According to DFT (r2SCAN), cleavage fracture on a (110) plane decorated with Al_Ru substitutional defects in AlRu (No. 221) (1 Al per 4 primitive cells of the plane (1.99 nm⁻²), neutral simulation cell, cut across the 2.11 Å gap between planes, mixed Ru/Al outer layer on both faces) (remark: not checked against measurements; r2SCAN probably overstates the clean faces' magnetism) has a change in the relaxed work of separation per Al atom (its segregation energy from the crystal to the new surface, negative if it embrittles) of -0.99 eV, a relative change in the relaxed work of separation (from the pure crystal's) of -6.5 % and a relaxed work of separation (both faces together) of 4.55 J/m².